Calculated properties

formula; symmetry; theory; remark; result; measured
GaAl2BN4; Pm, #6; r2SCAN+SOC; doubtful; hole mass (harmonic mean over directions) 0.762 m_e; -
Ge3SnO6; R-3, #148; v2-sregTM; -; hole mass (harmonic mean over directions) 1.715 m_e; -
Ca2HgZnSe4; R3m, #160; vdW-DF2; -; hole mass (harmonic mean over directions) 0.197 m_e; -
PbB2SeS3; C2; r2SCAN meta-GGA; -; "hole mass (harmonic mean over directions) 0.507 m_e; highest zone-centre vibration of the computed cell 764.8 cm⁻¹; energy of mixing from PbB2Se4 and PbB2S4 in the I422 structure 3.730 meV/atom"; -
Sr4TeSe3; R-3m; r2SCAN meta-GGA; -; hole mass (harmonic mean over directions) 0.576 m_e; -
Zr2Ir2BiSb; P-4m2, #115; r2SCAN meta-GGA; -; hole mass (harmonic mean over directions) 0.277 m_e; -
Cd2SnS4; I-42m; TASK; -; hole mass (harmonic mean over directions) 1.007 m_e; -
LiLaPtSn; F-43m, #216; GGA-PBEsol; -; "hole mass (harmonic mean over directions) 0.262 m_e; shear modulus (Hill average) 40.93 GPa; Young's modulus (Hill average) 107.0 GPa; elastic constant C11 144.8 GPa; elastic constant C12 65.84 GPa"; -
ZnCd3Te3Se; R3m, #160; r2SCAN meta-GGA; -; hole mass (harmonic mean over directions) 0.242 m_e; -
SrPbBr3Cl; Pmm2, #25; r2SCAN+rVV10; doubtful; hole mass (harmonic mean over directions) 1.213 m_e; -
Fr2KTl3Cl6; Amm2; r2SCAN+rVV10; doubtful: this method may have relaxed the cell to another structure than the given one; hole mass (harmonic mean over directions) 0.785 m_e; -
NaTlSe2S; Cm, #8; WC; -; hole mass (harmonic mean over directions) 0.333 m_e; -
AgCd2GaTe4; Pmn21, #31; GGA-PBEsol; -; "hole mass (harmonic mean over directions) 0.150 m_e; shear modulus (Hill average) 15.45 GPa; Young's modulus (Hill average) 41.53 GPa; Poisson's ratio (Hill average) 0.344; longitudinal speed of sound in a polycrystal 3.310 km/s"; -
Cs2TaSCl5; I4mm; GGA-PBEsol; -; "hole mass (harmonic mean over directions) 1.941 m_e; shear modulus (Hill average) 5.86 GPa; Young's modulus (Hill average) 15.00 GPa; elastic constant C11 22.63 GPa; elastic constant C12 5.66 GPa"; -
Ca2SiO4 (dicalcium silicate); P21/m, #11; DFT-LDA; doubtful; "hole mass (harmonic mean over directions) 2.708 m_e; shear modulus (Hill average) 39.47 GPa; Young's modulus (Hill average) 107.3 GPa; energy relative to the Pnma structure 26.90 meV/atom; Poisson's ratio (Hill average) 0.359"; Ca2SiO4 (phase not stated): Young's modulus 140 GPa
CsZnAs; P63/mmc, #194; vdW-DF-cx; -; "hole mass (harmonic mean over directions) 0.088 m_e; shear modulus (Hill average) 23.31 GPa; Young's modulus (Hill average) 57.04 GPa; elastic constant C11 82.73 GPa; elastic constant C12 26.12 GPa"; -